Computed values

r2SCAN with HSE06 band edges gives Zn vacancy in ZnSeO3 [Pnma] (in the growth that favours it most) a formation energy (EF = Eg/2) of 0.01 eV.
HSE predicts that a missing aluminum atom next to zinc on the aluminum site in wurtzite aluminum nitride (remark: Zn_Al–v_Al can rearrange into a lower defect; v_Al can rearrange into a lower defect) has a binding energy of the complex (positive if bound) for Fermi energy at mid-gap of -0.64 eV and a binding energy of the complex (positive if bound) for neutral defects of 0.67 eV.
r2SCAN with HSE06 band edges predicts that phosphorus on the sulfur site in strontium trisulfide [P-421m] (2c (0, 0.5, 0.19)) (remark: further charges may be stable) has a number of singly occupied orbitals in the 0 charge state of 1 and a number of singly occupied orbitals in the -1 charge state of 0.00.
HSE predicts that CoMnV4O12 (011) [P1] (outermost layer 4 O, subsurface 2 V and 2 O, from the bulk band edges) has an ionization potential of 8.54 eV.
r2SCAN+rVV10 with HSE06 band edges gives antimony on the tellurium site in barium tritelluride [P-421m] (2c site at fractional coordinates (0, 0.5, 0.12), growth optimized for forming this defect) (remark: further charges may be stable) a formation energy (EF = Eg/2) of 0.77 eV.
HSE gives C on Ge's site next to interstitial O in diamond-cubic Ge [Fd-3m] a total spin moment for q = 0 of 0 μ_B.
HSE gives O vacancy in Nd2Ti2O5S2 [I4/mmm] (site 8g at 0 0.5 0.1) (remark: further charges may be stable; 4f levels left out) a transition level ε(+2/+1) measured from the VBM of 1.56 eV, a transition level ε(+2/+1) measured down from the CBM of 0.47 eV, a transition level ε(+1/0) measured from the VBM of 1.98 eV and a transition level ε(+1/0) measured down from the CBM of 0.05 eV.
r2SCAN+rVV10 with HSE06 band edges gives phosphorus on the sulfur site in KTbS2 [R-3m] (remark: further charges may be stable) a number of singly occupied orbitals in the +3 charge state of 0.00, a number of singly occupied orbitals in the +2 charge state of 1, a number of singly occupied orbitals in the 0 charge state of 1 and a number of singly occupied orbitals in the -1 charge state of 0.00.